DFT-PBE gives a 2D sheet of ordered WS1.5Se0.5 (biaxial strain ε∥ = +2%) a calculated Eg of 1.33 eV.
MACE-MPA-0 (machine-learned potential) gives ZrSn2GeSi2N8 (space group Pm, No. 6) an average volume per atom of 14.2 A^3/atom.